Task: estimate the LDA result for a (11-20)-oriented surface of HgAsP in P3m1 (10.5 Å film).
Answer: workfunction 4.92 eV

Task: estimate the LDA result for a (101)-oriented surface of palladium sulfide (PdS) in P4_2/mmc (6.0 Å film).
Answer: workfunction 5.99 eV

Q: What does PBEsol give for the (100) surface of Th2Pd2In in P4/mbm (15.6 Å film)?
A: The workfunction is 3.24 eV.

Task: estimate the HSE06 result for a (11-20)-oriented surface of tantalum cobalt nickel silicide (TaCo2NiSi5) in P3m1 (7.6 Å film).
Answer: workfunction 4.81 eV